{"compound": "monoclinic hafnium(IV) oxide", "system": "substitutional N on the O site paired with an O monovacancy, net charge +3, at the O lattice position having 3 Hf atoms 2.04 to 2.14 Å away", "method": "r²SCAN", "remark": "such values missed their lab check", "O 1s initial-state CLS (binding-energy scale, perfect-crystal reference) of one atom at a distance of 4.5 Å from the defect centre [eV]": 0.78, "O 1s initial-state CLS (binding-energy scale, perfect-crystal reference) of one atom at a distance of 4.9 Å from the defect centre [eV]": 0.87}
{"compound": "α-quartz SiO2", "space_group": "P3221", "system": "Mg on Si's site next to S on O's site, charge +2", "method": "r²SCAN", "remark": "such values missed their lab check", "O 1s initial-state CLS (binding-energy scale, perfect-crystal reference) of one atom at a distance of 1.3 Å from the defect centre [eV]": 3.48, "O 1s initial-state CLS (binding-energy scale, perfect-crystal reference) of one atom at a distance of 1.6 Å from the defect centre [eV]": 3.50, "O 1s initial-state CLS (binding-energy scale, perfect-crystal reference) of one atom at a distance of 1.8 Å from the defect centre [eV]": -0.12, "Si 2p initial-state CLS (binding-energy scale, perfect-crystal reference) of one atom at a distance of 2.7 Å from the defect centre [eV]": 2.30, "Si 2p initial-state CLS (binding-energy scale, perfect-crystal reference) of one atom at a distance of 3.0 Å from the defect centre [eV]": 1.93, "Si 2p initial-state CLS (binding-energy scale, perfect-crystal reference) of one atom at a distance of 3.1 Å from the defect centre [eV]": 2.16}
{"compound": "c-diindium trioxide", "system": "substitutional Ag on the In site, net charge +2, on the indium lattice site with 6 In–O bonds of 2.18 Å", "method": "r²SCAN", "remark": "such values missed their lab check", "initial-state O 1s core-level shift (CLS) in binding energy vs. pristine bulk, mean over 6 atoms 2.0 Å from the defect centre [eV]": 1.70, "initial-state O 1s core-level shift (CLS) in binding energy vs. pristine bulk, mean over 2 atoms 4.5 Å from the defect centre [eV]": 0.75}
{"compound": "α-Al2O3", "space_group": "R-3c", "system": "Ca on Al's site, charge -1", "method": "r²SCAN", "remark": "such values missed their lab check", "initial-state O 1s core-level shift (CLS) in binding energy vs. pristine bulk, mean over 3 atoms 2.1 Å from the defect centre [eV]": -1.19, "initial-state O 1s core-level shift (CLS) in binding energy vs. pristine bulk, mean over 3 atoms 2.3 Å from the defect centre [eV]": -1.00, "initial-state O 1s core-level shift (CLS) in binding energy vs. pristine bulk, mean over 2 atoms 3.2 Å from the defect centre [eV]": -0.32, "initial-state O 1s core-level shift (CLS) in binding energy vs. pristine bulk, mean over 2 atoms 4.2 Å from the defect centre [eV]": -0.63}
{"compound": "baddeleyite (zirconium(IV) oxide)", "system": "substitutional Cl on the O site paired with interstitial F, net charge +2, at the O lattice position having 3 Zr atoms 2.05 to 2.16 Å away", "method": "r²SCAN", "remark": "such values missed their lab check", "O 1s initial-state CLS (binding-energy scale, perfect-crystal reference) of one atom at a distance of 3.2 Å from the defect centre [eV]": 0.59, "O 1s initial-state CLS (binding-energy scale, perfect-crystal reference) of one atom at a distance of 3.5 Å from the defect centre [eV]": 0.25, "O 1s initial-state CLS (binding-energy scale, perfect-crystal reference) of one atom at a distance of 3.6 Å from the defect centre [eV]": 0.24, "O 1s initial-state CLS (binding-energy scale, perfect-crystal reference) of one atom at a distance of 3.8 Å from the defect centre [eV]": 0.21, "O 1s initial-state CLS (binding-energy scale, perfect-crystal reference) of one atom at a distance of 4.0 Å from the defect centre [eV]": 0.64}
{"compound": "HfZrO4", "space_group": "Pc", "system": "F on O's site next to a vacancy of Hf, polar orthorhombic phase, Hf and Zr in alternate (001) planes, charge -3, on the O site with 2 Hf at 2.04 to 2.13 Å and 1 Zr at 2.17 Å", "method": "r²SCAN", "remark": "such values missed their lab check", "O 1s initial-state CLS (binding-energy scale, perfect-crystal reference) of one atom at a distance of 2.3 Å from the defect centre [eV]": -0.99, "O 1s initial-state CLS (binding-energy scale, perfect-crystal reference) of one atom at a distance of 2.6 Å from the defect centre [eV]": -0.91, "initial-state O 1s BE shift vs. pristine bulk (one atom at 2.8 Å from the defect center, lower-valued of 2 distinct environments there) [eV]": -1.10, "initial-state O 1s core-level shift (CLS, binding-energy scale) from pristine bulk for one atom in the shell 2.8 Å from the defect center, higher in value of the shell's 2 site classes [eV]": -0.94, "O 1s initial-state CLS (binding-energy scale, perfect-crystal reference) of one atom at a distance of 2.9 Å from the defect centre [eV]": -0.39, "initial-state O 1s core-level shift (CLS, binding-energy scale) from the perfect lattice for one atom in the shell 3.1 Å from the defect center, ranked 3rd of the shell's 3 site classes by decreasing value [eV]": -1.12}